First-principles data

formula  space group  theory  remark  result
CuZnGa4  I4/mcm, tetragonal  r2SCAN, for its lowest face  -  surface energy 0.69 J/m²; workfunction ϕ 4.26 eV
ilmenite-type manganese metagermanate  R-3, rhombohedral  r2SCAN+U, for its lowest face  -  surface energy 0.81 J/m²; ionization potential of the surface 4.53 eV
Cu3In2  P-3m1, trigonal  r2SCAN, for its lowest face  -  surface energy 1.04 J/m²; workfunction ϕ 4.35 eV
La2Sb  I4/mmm, tetragonal  r2SCAN+rVV10, for its lowest face  -  surface energy 0.80 J/m²; workfunction ϕ 2.40 eV
Hf2N2Se  P-3m1, trigonal  r2SCAN, for its lowest face  -  surface energy 0.96 J/m²; ionization potential of the surface 6.22 eV
Nd2Ta2O7Cl2  C2/m, monoclinic  r2SCAN, for its lowest face  4f levels left out  surface energy 0.76 J/m²; ionization potential of the surface 8.08 eV
Ba2CaP2  Cmc21, orthorhombic  r2SCAN, for its lowest face  -  surface energy 0.56 J/m²; ionization potential of the surface 3.04 eV
Ti4SiN2  Cmcm  r2SCAN, for its lowest face  -  surface energy 1.69 J/m²; workfunction ϕ 3.83 eV